Simulation summary

LaGa2(0001)/germanium selenide (001) interface by r2SCAN+rVV10 → shortest nearest-neighbour distance across the interface 2.78 angstrom, interface dipole potential -0.90 eV
β-(Al0.75Ga0.25)2O3/β-AlGaO3 heterojunction, coherently strained to (001)-oriented β-AlGaO3 by a dielectric-dependent hybrid + SOC (remark: this method failed a lab check: barrier for holes) → valence band step from β-AlGaO3 to β-(Al0.75Ga0.25)2O3 -0.181 eV
Im-3 CoSb3(110) on Fd-3m Si(110) by r2SCAN+rVV10 → work of separation W_sep 1.89 J m-2, shortest nearest-neighbour distance across the interface 2.14 angstrom, interface dipole potential -0.53 eV
CuBS2(101) grown on rhombohedral alumina(01-12) by r2SCAN+rVV10 with HSE06 band edges → valence band step from Al2O3 to CuBS2 3.63 eV, conduction band step from Al2O3 to CuBS2 -1.83 eV
InGaSb2(100) [zincblende (110)] grown on Ga2AsP(112) [zincblende (110)] by r2SCAN+rVV10 with HSE06 band edges → valence band step from Ga2AsP to InGaSb2 0.42 eV, conduction band step from Ga2AsP to InGaSb2 -1.23 eV
P42/m PdS(110) on P63/mmc BN(0001) by r2SCAN+rVV10 with HSE06 band edges → valence band step from BN to PdS 0.00 eV, conduction band step from BN to PdS -4.63 eV
scandium trialuminide (110)/copper indium sulfide (110) interface by r2SCAN+rVV10 → shortest nearest-neighbour distance across the interface 2.46 angstrom, interface dipole potential -1.24 eV
beryllium telluride (001) covered by WIr3 by r2SCAN with HSE06 band edges (remark: this method failed its lab check) → electron barrier height 2.16 eV, hole barrier height 0.24 eV
FeNi3(100)/zinc phosphide (001) interface by r2SCAN+rVV10 (remark: this method failed a lab check: work of separation) → work of separation W_sep 3.10 J m-2
MgSTe (56.25% Te)/Al0.875Ga0.125P0.0625Sb0.9375 heterojunction, coherently strained to (110)-oriented GaSb by HSE06 + SOC → valence band step from Al0.875Ga0.125P0.0625Sb0.9375 to MgS0.4375Te0.5625 -1.552 eV, computed energy gap of MgS0.4375Te0.5625 2.817 eV, computed energy gap of Al0.875Ga0.125P0.0625Sb0.9375 1.434 eV
O-terminated diamond(100) covered by gold by r2SCAN with HSE06 band edges (remark: this method failed its lab check) → electron barrier height 2.44 eV, hole barrier height 2.86 eV
LaZn(110)/tetragonal lead titanate (100) interface by r2SCAN+rVV10 (remark: this method failed a lab check: work of separation) → work of separation W_sep 2.38 J m-2
Ba2ZnBi2(011)/molybdenum trioxide (100) interface by r2SCAN+rVV10 → work of separation W_sep 1.63 J m-2, shortest nearest-neighbour distance across the interface 2.05 angstrom, interface dipole potential -2.62 eV
largely disordered Tl3Ti on an a-HfO2 substrate, with 7 O/nm² at the interface by r2SCAN with HSE06 band edges (remark: a learned potential made the glass; doubtful) → hole barrier height 3.711 eV
magnesium fluoride (100) grown on Ge2ON2(110) by r2SCAN+rVV10 with HSE06 band edges → valence band step from Ge2ON2 to MgF2 -4.03 eV, conduction band step from Ge2ON2 to MgF2 1.14 eV
NbPd3(001)/Hg2GeSe4(001) interface by r2SCAN+rVV10 (remark: this method failed a lab check: work of separation) → work of separation W_sep 2.87 J m-2